We ran r2SCAN+rVV10 on TiTa4S10 (#160) and found that its density of states at the Fermi level with spin-orbit coupling is 0.52 per eV per atom and its cohesion energy calculated with SO coupling is 5.70 eV per atom. When PdTeI (#131) is calculated with r2SCAN+rVV10, the density of states at the Fermi level with spin-orbit coupling is 0.32 per eV per atom. We ran DFT (r2SCAN) on YNiSb (#186) and found that its density of states at the Fermi level with spin-orbit coupling is 0.09 per eV per atom. We ran DFT (r2SCAN) on pyrite iridium ditelluride and found that its density of states at the Fermi level with spin-orbit coupling is 0.82 per eV per atom. When La2AuAl2 (#12) is calculated with DFT (r2SCAN), the density of states at the Fermi level with spin-orbit coupling is 0.78 per eV per atom. When HfCr2Al5 (I4/mmm) is calculated with DFT (r2SCAN), the density of states at the Fermi level with spin-orbit coupling is 0.41 per eV per atom and the cohesion energy calculated with SO coupling is 4.15 eV per atom. When RbPdPuTe3 (#11) is calculated with r2SCAN+rVV10, the density of states at the Fermi level with spin-orbit coupling is 0.41 per eV per atom. We ran DFT (r2SCAN) on Y3Rh2Sn4 (#12) and found that its density of states at the Fermi level with spin-orbit coupling is 0.54 per eV per atom.